Simulation summary

We ran DFT (PBEsol) on a neutral tellurium-on-arsenic antisite (TeAs) in La₂AsTe (space group #123) (32-site supercell) (remark: doubtful) and found that its density of states within about 0.4 eV of the Fermi level is 0.512 states/eV per atom.